With LDA, we obtain for Ba4AsP11 (space group P1) (remark: doubtful: it includes the strain energy of another functional's geometry) an energy of mixing from BaP3 and BaAs3 in the P21/c structure of 2.052 meV/atom.

Calculations on ordered BaAs2.25P0.75 (space group P1) with LDA (remark: doubtful: it includes the strain energy of another functional's geometry) yield an energy of mixing from BaP3 and BaAs3 in the P21/c structure of 0.764 meV/atom.